Calculated properties

HISS + one-dimensional multiphonon theory with HSE06 coupling gives a Si-site vacancy next to substitutional S on the C site in 4H-silicon carbide (P63mc) (on a hexagonal C lattice site and a quasi-cubic Si lattice site, total spin moment 2 μB in the 0 charge state and 1 μB in the -1 charge state) (remark: the spin is unsure; from an extrapolated curve; such values missed their lab check badly, and real capture can be far faster) an electron capture cross-section σ_n at room temperature via direct multiphonon emission, defect charge q = 0 before capture of 8.3e-20 cm².
HSE06 + one-dimensional multiphonon theory gives a Ga-site vacancy next to substitutional Mg on the Ga site in α-gallium nitride (spin state with total moment 3 μB for defect charge -1 and 2 μB for defect charge -2) (remark: the spin is unsure; the pair isn't bound at some charges; the carrier moves to other atoms on the way, and a lower barrier may exist; other routes probably dominate; such values missed their lab check badly, and real capture can be far faster) a hole-capture cross section of the -2 charge state at room temperature, direct multiphonon process of 3.8e-21 cm², a hole-capture cross section of the -2 charge state at 150 K, direct multiphonon process of 3.2e-21 cm², a hole-capture cross section of the -2 charge state at 450 K, direct multiphonon process of 8.4e-21 cm², a nonradiative hole capture coefficient at room temperature, direct multiphonon emission, for a centre initially in charge state -2 of 3.8e-14 cm³/s and an apparent activation energy E_σ for hole capture at charge -2, from the cross-section near 300 K of 0.03 eV.